Within transition-state theory on r2SCAN+rVV10, the reaction O-H* + HfCl4 → O-HfCl3* + HCl at a full inhibitor layer of (dimethylamino)trimethylsilane (bound by SiMe3(NMe2) + H* → SiC3H9* + C2H7N; 2.8 per nm²) on amorphous SiO2 with 4.1 OH per nm² (1.45 nm² cell, gas at 10 Pa) (remark: not checked against measurements; one patch of a glass that a learned potential made; the slab has a lower form; with estimated vibrations) is found to have an Arrhenius activation energy E_a with the adsorbed state as initial state, T = 250 °C of 1.16 eV, a log10 of the prefactor of the reaction from the adsorbed state in s⁻¹ at 250 °C of 11.6, a log10 k_fwd (k_fwd in s⁻¹, adsorbed reactant) at 250 °C of 0.5, a log10 of the backward rate constant (s⁻¹) at 250 °C of 6.6 and a log10 of the probability of reaction per gas-surface collision at 250 °C of -12.0.
Within transition-state theory on HSE06-D3(BJ)//r2SCAN+rVV10, the reaction [C5H9O2]* + Mo(CO)6 → [C5H9O2]Mo(CO)5* + CO at a full inhibitor layer of pivalic acid (bound by tBuCOOH + NH2* → C5H9O2* + NH3; 3.4 per nm²) on amorphous Si3N4 film surface with NH2 and NH site densities of 4.3 and 4.3 nm⁻², respectively (1.16 nm² cell, gas at 10 Pa) (remark: not checked against measurements; from a constrained structure, not a true saddle; its edge-sharing tetrahedra may be unusually reactive; one patch of a glass that a learned potential made; the slab has a lower form; with estimated vibrations) is found to have an Arrhenius activation energy E_a with the adsorbed state as initial state, T = 250 °C of 1.82 eV, a log10 k_fwd (k_fwd in s⁻¹, adsorbed reactant) at 250 °C of -5.3, a log10 of the backward rate constant (s⁻¹) at 250 °C of 12.5 and a log10 of the probability of reaction per gas-surface collision at 250 °C of -19.0.
The reaction Hf(OtBu)4 → C16H35HfO4* + H* (by C-H scission; Hf(OtBu)4 = tetrakis(tert-butoxo)hafnium) at a full inhibitor layer of butanethiol (bound by BuSH → C4H9S* + ½ H2; 5.7 per nm²), less one molecule per cell, on bare Ru(0001) (1.57 nm² cell, gas at 10 Pa) was studied in transition-state theory on rev-vdW-DF2//r2SCAN+rVV10 (remark: not checked against measurements; with estimated vibrations), where its Arrhenius activation energy E_a with the adsorbed state as initial state, T = 250 °C equals 2.15 eV, its log10 k_fwd (k_fwd in s⁻¹, adsorbed reactant) at 250 °C equals -9.3, its log10 of the backward rate constant (s⁻¹) at 250 °C equals 9.7 and its log10 of the probability of reaction per gas-surface collision at 250 °C equals -24.3.